single Zr adatom at a type-A step edge (square microfacet) of Rh(111); transition-state theory on r2SCAN+rVV10 with PBEsol's prefactor (remark: this method missed its lab check on barriers; the slab's magnetism may be an artefact); step-down hop rate per path at 25 °C: 0.037 s⁻¹; step-down hop rate per path at 100 °C: 21 s⁻¹; step-down hop rate per path at 250 °C: 29000 s⁻¹; step-down hop rate per path at 400 °C: 1.6e+06 s⁻¹